First-principles data

compound	space group	system	method	remark	specific surface energy [J/m²]	observed
4H-copper	-	(10-10) slab, 6.7 Å film	MACE-MPA-0 (machine-learned potential)	-	1.3	Cu (Fm-3m): mean surface energy = 1.725 J/m²
chromium metal (Cr)	Im-3m	(001) slab, 9.9 Å film	LDA	doubtful: it includes the strain energy of another functional's geometry	4.3	Cr (bcc, Im-3m): mean surface energy = 2.32 J/m² (value for 0 K)
CdMg2Te5Zn2	Imm2	(010) slab, 4.4 Å film	PBEsol	-	0.3	-
Ni6AuCu2Sn3	P-3m1	(10-10) surface, 10.9 Å film	PBEsol	-	1.6	-
ordered Hf0.5Ti0.5O2	P2/c	(001) slab, 10.1 Å film	PBEsol	-	1.2	-
titanium orthosilicate (TiSiO4)	Cmmm	(100) slab, 12.6 Å film	LDA	-	1.1	-
Co2Si2TaTi	Pmn21	(100) slab, 7.3 Å film	PET-OMat-S (machine-learned potential)	-	2.7	-
hcp sodium	-	(0001) slab, 6.2 Å film	PBEsol	-	0.2	Na (Im-3m): mean surface energy = 0.28 J/m²
Pt3Se4Te2	C2/m	(100) slab, 6.7 Å film	PBE	-	0.5	-
α-MoSi2	I4/mmm	(001) surface, 3.9 Å film	PET-OMAD-S (machine-learned potential)	-	2.4	-
C2SiTa	R3m	(11-20) slab, 6.4 Å film	PBE	doubtful: it includes the strain energy of another functional's geometry	2.0	-
wurtzite CdS	P63mc	(10-10) surface, 10.9 Å film	r2SCAN	doubtful: it includes the strain energy of another functional's geometry	0.4	-
stishovite (silicon dioxide)	P42/mnm	(110) slab, 11.8 Å film	WC	doubtful: it includes the strain energy of another functional's geometry	1.3	SiO2 (amorphous): mean surface energy = 0.259 J/m² (296 K, surface in air, HF solution calorimetry)
CoCu	C2/m	(100) slab, 4.1 Å film	PET-OMat-S (machine-learned potential)	-	1.6	-
ordered NiGe0.5Si0.5	Pmc21	(010) slab, 11.5 Å film	PBE	-	1.9	-
NiAs-type AuSn	-	(10-10) slab, 3.8 Å film	PBE	-	0.6	-
rock-salt yttrium bismuthide	Fm-3m	(001) slab, 15.8 Å film	revPBE	doubtful: it includes the strain energy of another functional's geometry	0.4	-
zinc-blende aluminium phosphide	F-43m	(110) slab, 9.7 Å film	PBE	-	0.9	-
Hg2SSe	P3m1	(11-20) surface, 4.3 Å film	PET-MAD-S 1.6 (machine-learned potential)	-	0.2	-
hexagonal close-packed palladium	-	(0001) slab, 9.1 Å film	PET-OMat-S (machine-learned potential)	-	1.2	Pd (fcc, Fm-3m): mean surface energy = 2.1 J/m²
Al2Cu	Immm	(110) slab, 9.0 Å film	MACE-MPA-0 (machine-learned potential)	-	0.6	-
GeNiPd	P4/nmm	(100) slab, 7.2 Å film	PBE	doubtful: it includes the strain energy of another functional's geometry	1.6	-
tantala (Ta2O5)	Pmmn	(010) slab, 19.5 Å film	RPBE	doubtful: it includes the strain energy of another functional's geometry	0.4	-
θ-tantalum mononitride	P-6m2	(11-20) slab, 8.8 Å film	PW91	doubtful: it includes the strain energy of another functional's geometry	3.1	-
O4SnTi	I-4m2	(100) slab, 3.8 Å film	PBE	doubtful: it includes the strain energy of another functional's geometry	0.6	-
MoSi6Ta2	C222	(001) slab, 6.5 Å film	PBE	doubtful: it includes the strain energy of another functional's geometry	2.3	-
CGeSi3	Cm	(010) slab, 7.1 Å film	r2SCAN	doubtful: it includes the strain energy of another functional's geometry	1.4	-
GeO4Ti	Cmmm	(100) slab, 9.7 Å film	rigid-ion Morse (force field)	-	1.9	-
PbSnTe2	P4/mmm	(110) surface, 13.0 Å film	RPBE	doubtful: it includes the strain energy of another functional's geometry	0.0	-
Al2LiNaSe4	C2221	(110) slab, 13.2 Å film	PBEsol	-	0.3	-
ordered Zr0.25Ti0.75	P63/mmc	(0001) slab, 9.4 Å film	rev-vdW-DF2	doubtful: it includes the strain energy of another functional's geometry	2.0	-
ordered Sc0.5In0.5N	P4/mmm	(110) slab, 6.9 Å film	LDA	-	1.3	-